First-principles data

PBEsol gives silicon incorporated on the gallium sublattice (site 1 of 3) in a sheet of Ga3 In1 Se4 (16.7% Si-doped) (remark: doubtful) a work function of 4.0 eV. TM predicts that the (010) surface of BaCu2Al [Pmmn] (3.5 Å film) has a work function of 3.6 eV. TASK predicts that an isolated sheet of Se4 Sn1 Ta1 [#12] (number of layers: 3) (remark: doubtful) has a work function of 5.2 eV. r2SCAN predicts that the (100) face of Al2 Fe1 Mn1 [#119] (3.6 Å thick) (remark: doubtful) has a work function of 3.8 eV. r2SCAN gives the (110) face of Ru5 Sc4 W1 [#123] (4.4 Å thick) a work function of 3.9 eV. PBEsol gives the (110) face of Fe4 Hf5 Mo1 [#123] (4.4 Å thick) a work function of 4.0 eV. PBEsol gives the (11-20) face of Al2 Eu1 Ge2 [#164] (6.3 Å thick) a work function of 3.9 eV. PBEsol predicts that an isolated sheet of Fe1 O6 Pd2 (remark: doubtful) has a work function of 6.8 eV. EV93 gives the (100) face of Ag1 Al1 Co1 [#107] (8.7 Å thick) a work function of 3.6 eV. PBEsol gives the (100) face of N1 Ti1 Zr2 [#71] (4.9 Å thick) a work function of 3.0 eV. MS-PBEl predicts that the (100) face of Ag8 In2 Mg1 [#12] (13.9 Å thick) has a work function of 4.0 eV. vdW-DF2 gives a (110)-oriented film of Co1 Cu1 Pt2 (~8 Å thick) a work function of 5.5 eV. vdW-DF3-opt1 gives the (100) face of Ca1 Rh1 Sb2 [#129] (4.3 Å thick) a work function of 4.6 eV. LDA predicts that a (010)-oriented film of Mo1 Nb3 Ru2 (~13 Å slab cut parallel to the {110} planes of the cubic parent structure) has a work function of 4.7 eV. PBEsol gives the (110) face of Ag2 Al1 Sc2 [#65] (8.4 Å thick) a work function of 3.3 eV. r2SCAN predicts that the (10-10) surface of AuCoS2 [R-3m] (3.8 Å film) (remark: doubtful) has a work function of 5.6 eV.